Calculated properties

hybrid DFT (HSE06) gives PbCoIO6 in P312 a calculated band gap of 3.23 eV.
r2SCAN+U (U by linear response) predicts that KCuNiF6 in P4_2/mmc, tetragonal (element: Cu) has a band gap by r2SCAN with its own U alone of 1.72 eV.
DD-r2SCANH with spin-orbit coupling gives NaTlW2O8 in I-4, tetragonal an excess of the least direct gap over the band gap by DD-r2SCANH of 0.07 eV.
r2SCAN+U gives FeNbCl6 in P-1 a largest atomic moment of 3.58 μB, a magnetisation of 0.19 T and a lead of parallel spins over the best other order of 1 meV per magnetic atom.
PBEsol+DMFT at 600 K gives CaMnCl4 in I4_1/a, tetragonal (double counting: following, kelvin: 600) a mean lasting moment of the Mn atoms by DMFT of 4.9 μB.
DFT (r2SCAN) gives Ba3Ag2AuBi3 in Cmcm, orthorhombic a density of 8.03 g/cm³, an energy above competing phases of 4 meV/atom, a cohesive energy of 3.30 eV/atom and a states at Fermi level of 0.018 per eV per atom.
r2SCAN+rVV10 gives UCuPO in P4/nmm, tetragonal a magnetic moment of 0.00 μB/atom.
DFT-PBE predicts that CaMnP2 in I-42d, tetragonal has a largest atomic moment of 2.72 μB, a magnetisation of 0.42 T, a size of the spin polarisation at Fermi level of 84 % and a lead of parallel spins over the best other order of 54 meV per magnetic atom.
DFT-PBE predicts that BeHfO3 in R-3c, rhombohedral has a calculated band gap of 4.60 eV.
DFT (r2SCAN) predicts that LaGdO3 in Pnma has a density of 7.24 g/cm³, an energy above competing phases of 36 meV/atom and a cohesive energy of 6.96 eV/atom.
r2SCAN+U gives Fe11O16 in C2, monoclinic a volume of 11.1 Å³/atom.
r2SCAN+U predicts that Li4Mo5O10 in C2, monoclinic has a formation energy of -2.01 eV/atom.
r2SCAN+D4 gives Zr3Ir3BiSb2 in P3m1, trigonal a volume of 21.4 Å³/atom.
HSEsol gives K4NaAl5Te10 in P1 a calculated least direct gap of 3.02 eV, a calculated band gap with spin-orbit coupling of 2.85 eV, a density of 3.80 g/cm³ and an energy above competing phases of 35 meV/atom.
DFT (r2SCAN) predicts that MgNiRh2B in P4/mmm, tetragonal has a formation energy of -0.40 eV/atom.
DFT (r2SCAN) predicts that Li2IrSi3 in P63/mmc has a magnetic moment of 0.00 μB/atom.
DFT-PBE predicts that TaFeB in P-62m, hexagonal has a density of 12.45 g/cm³, an energy above competing phases of -38 meV/atom, a cohesive energy of 7.07 eV/atom and a states at Fermi level of 0.59 per eV per atom.
a switching path (energies and Berry phases in r2SCAN) gives rhombohedral perovskite BiAlO3 an ideal switching field of 6.9 MV/cm.
DFT-PBE predicts that Y3Mg4Ga4 in Immm, orthorhombic has a volume of 22.1 Å³/atom.
DD-RSH-CAM with spin-orbit coupling gives TlLaO2 in R-3m a calculated excess of the least direct gap over the band gap by DD-RSH-CAM of 0.09 eV.
an optimally tuned hybrid with spin-orbit coupling predicts that KHfIO6 in P4/nmm has a calculated band gap of 4.72 eV.
DFT (r2SCAN) gives CaCr2Te4 in Imma, orthorhombic a magnetic moment of 0.86 μB/atom.
DFT (r2SCAN) gives Cs2Zn2(SO4)3 in P1, triclinic a density of 3.18 g/cm³, an energy above competing phases of 38 meV/atom and a cohesive energy of 4.22 eV/atom.
r2SCAN+rVV10 gives PtSi2O6 in P-1 a calculated least direct gap of 2.17 eV.